DFT results

In2PbBr2I2 (space group C2/m) by HSE06 -> calculated energy band gap 2.13 eV
rhombohedral ordered Mg0.2Zn0.8S (space group R3m) by r2SCAN+rVV10 -> hole eff. mass (directional harmonic avg.) 0.493 m_e
cubic ZrRuNiAl (space group F-43m) by PBEsol -> mass per unit volume 7.907 g/cm3, ⟨dNN⟩ 2.666 Å, length of lattice vector a 6.158 Å, ⟨d⟩ from the Zr site to its 8 NNs 2.666 Å
orthorhombic ordered ZrTaSi0.25Ge0.75 (space group Amm2) by PBEsol -> atomic volume 18.1 Å3/atom
tetragonal ordered Hg0.5Zn0.5Te (space group I-42d), at 1.5 GPa by Stillinger-Weber (force field) (remark: without LO-TO splitting) -> maximum zone-center phonon frequency (no LO-TO splitting) 271 cm^-1
trigonal ordered Mg0.5Zn0.5O (space group P-3m1), at 20 GPa by rigid-ion Morse (force field) -> atomic volume 8.5 Å3/atom
monoclinic V2PtS4Se2 (space group C2/m) by r2SCAN+D3(BJ) -> electronic density of states near the Fermi level (within about 0.2 eV) 0.341 states/eV per atom, spin polarization around the Fermi energy 54.20 %, largest single-site spin moment (m_max) 1.218 μB
CuNb2Sb3 (space group P-4m2), +0.75% uniaxial strain along [001] by r2SCAN -> average Poisson strain -0.212 %
monoclinic ordered PbSe0.2Te0.8 (space group C2/m), (010) plane strained biaxially by +1% by PBEsol (remark: without LO-TO splitting) -> maximum zone-center phonon frequency (no LO-TO splitting) 114 cm^-1
monoclinic NbSe2Br2 (space group C2/m) by r2SCAN+D3(BJ) -> lowest zone-center optical phonon frequency (negative if imaginary) 59.28 cm^-1
trigonal NaAlS2 (space group P-3m1) by r2SCAN -> mass per unit volume 2.654 g/cm3, ⟨dNN⟩ 2.535 Å, length of lattice vector a 3.537 Å, unit cell dimension c 6.589 Å, ⟨d⟩ from the Al site to its 6 NNs 2.435 Å
rhombohedral ordered AlP0.25As0.75 (space group R3m), (0001) plane strained biaxially by -1% by GFN1-xTB (tight binding) -> energy difference ΔE with respect to the unstrained lattice 1.924 meV atom⁻¹, mean in-plane stress σ∥ (positive = tensile) -1.446 GPa
L12 TiPt3, cell parameters taken from HfPt3 by SevenNet-0 (machine-learned potential) (remark: without LO-TO splitting) -> maximum zone-center phonon frequency (no LO-TO splitting) 99 cm^-1
hexagonal Re7Os (space group P-6m2) by PBEsol -> incompressibility 408 GPa
rhombohedral ordered Mg0.2Hg0.2Zn0.6Te (space group R3m) by PET-MAD-S 1.6 (machine-learned potential) -> arithmetic mean of the Voigt and Reuss shear moduli 18.42 GPa, Young's modulus (Voigt–Reuss–Hill average) 48.21 GPa, stiffness matrix element C11 69.91 GPa, stiffness matrix element C12 28.29 GPa, stiffness matrix element C13 25.32 GPa, stiffness matrix element C33 80.93 GPa
tetragonal ordered Hf0.5Ti0.5GeO4 (space group I-4) by r2SCAN -> lowest zone-center optical phonon frequency (negative if imaginary) 150.7 cm^-1, mean phonon thermal conductivity κph at a temperature of 300 K 6.068 W/m·K, lattice thermal conductivity perpendicular to the c axis at 300 K 7.070 W/m·K, c-axis lattice thermal conductivity at 300 K 4.062 W/m·K, lattice thermal conductivity (κxx + κyy + κzz)/3 at 300 K with one isotope per element 6.106 W/m·K